Calculated properties

We ran r2SCAN (our DFT code, free layers: 2, layers: 4, spin orbit: False) on oxygen chemisorbed on a one-atom-thick vanadium overlayer on the (111) face of platinum at +1 percent strain and found that its E_ads(O) at 1/4 ML is -6.08 eV and its work function change at 1/4 ML is 0.05 eV.

We ran r2SCAN (our DFT code, free layers: 2, k points: 12, layers: 4) on O on Al(111) and found that its E_ads(O) at 1/4 ML is -4.58 eV, its adsorption energy E_ads of the O added between 1/4 and 1/2 ML is -4.91 eV, its work function change at 1/4 ML is -0.13 eV and its surface-normal vibrational wavenumber of O at 1/4 ML is 392 1/cm.

When the Ga-for-Si substitution at plane 3, site 2 (4-fold coordinated by Si) in a-Ti0.50Si0.50-on-Si contact sample 22 is calculated with HSE06 with spin–orbit coupling, the bulk-to-site segregation energy is -0.597 eV and the electron barrier height shift is 0.595 eV.

We ran PET-MAD (a learned potential) on oxygen chemisorbed on a one-atom-thick zinc overlayer on the (0001) face of ruthenium at +3 percent strain and found that its E_ads(O) at 1/4 ML is -3.37 eV, its adsorption energy E_ads of the O added between 1/4 and 1/2 ML is -2.93 eV, its E_ads(O) from 1/2 to 1 ML is -0.848 eV and its surface-normal vibrational wavenumber of O at 1/4 ML is 403 1/cm.

We ran a tunnelling model on r2SCAN (VASP, relaxed) on B for Si in plane 3 (site 1, with 4 Si as neighbours) at a contact of amorphous Ti0.50Si0.50 on Si, wide sample 1 and found that its log10(contact resistivity in ohm-cm²) is -8.78.

We ran PET-MAD (a learned potential, unrelaxed) on Ga_Ge on the film side of the a-Ti0.50(Si,Ge)0.50/Si0.5Ge0.5 contact (sample 4, site 6, neighbors: 7 Ti + 1 Ge + 1 Si) and found that its bulk-to-site segregation energy is 0.179 eV.

When the Sb-on-Si substitution with 8 Ti and 1 Si neighbours in the film of the a-Ti0.50Si0.50-on-Si contact (site 4, sample 23) is calculated with r2SCAN (VASP, relaxed), the bulk-to-site segregation energy is -0.765 eV, the electron barrier height shift is 0.0637 eV and the dopant-induced volume change ΔV is 5.04 Å^3.

When B for Si in plane 3 (site 1, with 4 Si as neighbours) at a contact of amorphous Hf0.50Si0.50 on Si, sample 2 is calculated with a tunnelling model on r2SCAN (VASP, relaxed, spin orbit: False), the log10(contact resistivity in ohm-cm²) is -8.84.

We ran a tunnelling model on r2SCAN (VASP, relaxed) on the Al-for-Si substitution at plane 4, site 4 (4-fold coordinated by Si) in a-Ti0.50Si0.50-on-Si contact sample 9 and found that its log10(contact resistivity in ohm-cm²) is -9.21.

When O hopping along O-Si⁴⁺-O at a Si(110)/SiO2 interface, model H (around 10: Si-O-Si 122° and 120°) is calculated with PET-MAD (a learned potential), the energy difference for the hop (final minus initial) is 0.444 eV and the migration barrier height ΔE_m is 1.37 eV.

We ran r2SCAN (CP2K, on a learned potential's structure) on a Σ5(210) boundary in copper modeled in a 2-fold cell containing a roomy-site vacancy and sulfur in interstice 1 and found that its specific grain boundary resistance is 0.775 fΩ m².

We ran r2SCAN (VASP, relaxed) on the In-for-Si substitution at plane 3, site 2 (4-fold coordinated by Si) in a-Ti0.50Si0.50-on-Si contact sample 1 and found that its bulk-to-site segregation energy is -0.411 eV, its electron barrier height shift is 0.373 eV and its dopant-induced volume change ΔV is 5.67 Å^3.

We ran HSE on Si migration along O-Si⁴⁺-O at the Si(001)/SiO2 interface under +0.7% strain (model A, around site 8, Si-O-Si angles 134° and 125°) and found that its energy of formation relative to the atom in the silicon crystal is 4.29 eV, its energy difference for the hop (final minus initial) is -0.826 eV and its migration barrier height ΔE_m is 0.628 eV.

When the oxidative addition of the H3C–SiH3 bond to SiH(OH) is calculated with OrbMol (a learned potential, on PBE0 structures), the insertion barrier ΔE‡ is 85.09 kJ/mol, the overall reaction energy is -164.65 kJ/mol and the ΔE_ST of the inserting species is 178.46 kJ/mol.

When B hopping along Si²⁺-N(for O)-Si⁴⁺ at a Si(001)/SiO2 interface, model A (across 21: Si-O-Si 148°) at +7.8% strain is calculated with PET-MAD (a learned potential), the energy difference for the hop (final minus initial) is 0.434 eV and the migration barrier height ΔE_m is 2.34 eV.

When Sb substituting for Si in atomic plane 3 of the interface between amorphous Ti0.33(Si,Ge)0.67 and Si0.5Ge0.5 (site 2, coordinated by 1 Ge and 3 Si, sample 4) is calculated with a tunnelling model on HSE06 with spin–orbit coupling, the log10(contact resistivity in ohm-cm²) is -9.36.

When a (10-11) grain boundary in Ru with F in hole 1 and Si for its tight atom is calculated with LDA (SIESTA, on a learned potential's structure, single-ζ), the specific grain boundary resistance is 0.9497 fΩ m².

We ran kinetic Monte Carlo on the mean of r2SCAN and BEEF-vdW on oxygen on Pd(111), after 1 L of O2 at 700 K and found that its O* coverage is 0.002 ML.

We ran PET-MAD (a learned potential) on a (21-30) grain boundary in Ru with S in hole 2 and found that its segregation energy per point defect is -1.44 eV, its grain boundary energy is 0.75 J/m^2 and its excess volume ΔV/A is 0.719 Å.

When the C-on-Ge substitution with 2 Ni and 3 Ge neighbours in the film of the a-Ni0.50Ge0.50-on-Ge contact (site 1, sample 2) is calculated with PET-MAD (a learned potential, unrelaxed), the bulk-to-site segregation energy is 0.754 eV.

We ran HSE06 (VASP, unrelaxed) on the Sn-for-Si substitution at plane 4, site 3 (4-fold coordinated by Si) in a-Ni0.50Si0.50-on-Si contact sample 4 and found that its bulk-to-site segregation energy is -0.0851 eV and its electron barrier height shift is -0.0184 eV.

We ran r2SCAN (CP2K, on a learned potential's structure) on a (10-11) grain boundary in Ru with O in hole 1, in a 2-fold cell and found that its specific grain boundary resistance is 0.5727 fΩ m².

We ran BEEF-vdW (VASP) on oxygen on a monolayer of Mo on Pt(111) at +7% strain and found that its E_ads(O) at 1/4 ML is -4.55 eV, its adsorption energy E_ads of the O added between 1/4 and 1/2 ML is -4.38 eV, its E_ads(O) from 1/2 to 1 ML is -3.69 eV, its work function change at 1/4 ML is -0.16 eV and its surface-normal vibrational wavenumber of O at 1/4 ML is 458 1/cm.

When P substituting for Si in atomic plane 2 of the interface between amorphous Ti0.50(Si,Ge)0.50 and Si0.5Ge0.5 (site 1, coordinated by 1 Ge and 3 Si, sample 1) is calculated with PET-MAD (a learned potential, unrelaxed), the bulk-to-site segregation energy is -0.244 eV.